formula, system, method, remark, result
Ga–As bond cleavage in GaCl₂(H₂O)-AsH₂ (a cluster model of GaAs) by HBr in aqueous solution, "3 extra explicit H2O, [preassociated etchant] = 1 M, via initial coordination of the entering group to the metal", PBE0-D3(BJ)/SMD//B3LYP-D4, "this method missed its lab check; the metal has fewer neighbors than in many solids, so may react far more easily than its film; the metal may hold too few waters; ωB97M-V's barriers on metals are below measured ones", "free energy of activation ΔG_act (25 °C, max. rise from reactants or any prior minimum) 39.8 kJ/mol; log₁₀(k_TST/s⁻¹) per bond (25 °C, [preassociated etchant] = 1 M) 5.8"
H₃PO₄-aided aqueous reaction of water with the SiO₂ model cluster SiF₃-OSiF₃ that breaks the Si–O bond, "3 added explicit waters, c(etchant) = 1 mol/L, along the associative path", ωB97M-V/C-PCM//B3LYP-D4, this method missed its lab check, "free energy of activation ΔG_act (25 °C, max. rise from reactants or any prior minimum) 40.7 kJ/mol; log10(k_Eyring/s⁻¹) per bond at 25 °C with 1 mol/L etchant 5.7"
Si etch reaction in which HF(aq) and H₃O⁺(aq) cleave the Si-Si bond of the model cluster SiH₂F-SiH₃, "1 mol dm⁻³ preassociated etchant, 3 further water molecules treated explicitly, direct adduct-free route, not the lowest-lying one located", DLPNO-CCSD(T)/CBS//B3LYP-D4 plus ωB97M-V/SMD solvation, this method missed its lab check, "free energy of activation ΔG_act (25 °C, max. rise from reactants or any prior minimum) 126.2 kJ/mol"
aqueous cleavage of the Si-Si bond of SiH(OH)-SiH2 in the ring SiH(OH)(SiH2)5 (a cluster model of amorphous silicon) by water, "alternative associative route rather than the lowest found, in neat water with 3 additional explicit waters", r2SCAN-D4/SMD//B3LYP-D4, this method missed its lab check; the vibrations don't confirm a saddle, "free energy of activation ΔG_act (25 °C, max. rise from reactants or any prior minimum) 87.5 kJ/mol"